First-principles data

monoclinic Ba2Sn3PbTe6 [Cm, No. 8] by BLYP (remark: doubtful: it includes the strain energy of another functional's geometry) → mixing energy relative to BaPb2Te3 and BaSn2Te3 in the P-3m1 structure 0.668 meV atom⁻¹